saddle point for the gas-phase SiH₂(OCH₃)₂ + BH₃ → SiH₃OCH₃ + BH₂OCH₃ ligand-exchange reaction, on the singlet surface
functional: ωB97X-D3(BJ)
magnitude of the imaginary vibrational frequency: 116 1/cm
additional inter-reactant Si–B bond distance: 2.35 Å
bond order (Mayer) of the additional Si···B bonding interaction between the reactants: 0.22
Hirshfeld fragment charge (first reactant): 0.10 e